Calculated properties

PET-MAD-S 1.6+D3(BJ) (machine-learned potential) gives Ca2H2BrI (space group P4mm, No. 99) a formation energy of -1.54 eV/atom. MACE-MPA-0+D3(BJ) (machine-learned potential) gives AgSrAsO4 (space group Cmcm, No. 63) a formation energy of -1.82 eV/atom. GGA-PBEsol gives Al5In2As6Sb (space group R3m, No. 160) a formation energy of -0.29 eV/atom. GGA-PBEsol predicts that AlGaMn (space group P42/mmc, No. 131) has a formation energy of -0.20 eV/atom. r²SCAN gives NaGeSb (space group P63mc, No. 186) a formation energy of -0.25 eV/atom. OFR2 gives Ti2ZrHfN4 (space group Pmm2, No. 25) a formation energy of -1.87 eV/atom. r²SCAN predicts that Nb2Zr3MoN6 (space group P-6m2, No. 187) has a formation energy of -1.37 eV/atom. HSE predicts that MgBa2TeO6 (space group Fm-3m, No. 225) has a formation energy of -2.39 eV/atom. r2SCAN+rVV10 gives AgTi5 (space group Cmmm, No. 65) a formation energy of 0.07 eV/atom. HSE predicts that Sc3CdN (space group Pm-3m, No. 221) has a formation energy of -1.10 eV/atom. SevenNet-l3i5 (machine-learned potential) predicts that GaOsSr2 (space group R3m, No. 160) has a formation energy of -0.08 eV/atom. MS0 gives SrMgCu2Ge2 (space group P-3m1) (remark: doubtful: it includes the strain energy of another functional's geometry) a formation energy of -0.37 eV/atom. PET-OMat-S (machine-learned potential) gives ZnAl4Sb4S (space group R3m) a formation energy of -0.25 eV/atom. LDA predicts that Ca4SSe3 (space group Pmmm, No. 47) (remark: doubtful: it includes the strain energy of another functional's geometry) has a formation energy of -2.15 eV/atom. r2SCAN-L gives InNb4C2S (space group P-6m2, No. 187) a formation energy of -0.72 eV/atom. GGA-PBEsol gives GaInSc2N4 (space group Pm, No. 6) a formation energy of -0.98 eV/atom. GGA-PBEsol gives CsHBrI (space group Pm, No. 6) a formation energy of -1.06 eV/atom. r²SCAN predicts that Ge2As2O (space group Cmc21) (remark: doubtful: two programs disagree under PBEsol) has a formation energy of -0.40 eV/atom. GGA-PBEsol gives Rb4SSe (space group P4/mmm) a formation energy of -1.04 eV/atom. LDA predicts that RhHf3 (space group Fm-3m, No. 225) has a formation energy of -0.25 eV/atom. r²SCAN predicts that Fe4Y4B3C (space group I4mm, No. 107) has a formation energy of -0.29 eV/atom. rev-vdW-DF2 gives Ti3S2Se4 (space group P-3m1, No. 164) a formation energy of -1.30 eV/atom. PET-OMat-S (machine-learned potential) gives FeSc3N (space group Pm-3m) a formation energy of -0.66 eV/atom. r²SCAN predicts that Mn6Ta3ZrHf2 (space group Cmmm, No. 65) has a formation energy of -0.04 eV/atom.